Zr3PbCs2O8 (space group R3m) | DFT (r2SCAN) | average QTAIM charge of Cs: 0.85 e | average QTAIM charge of Pb: 1.22 e | average QTAIM charge of Zr: 2.62 e | average QTAIM charge of O: -1.35 e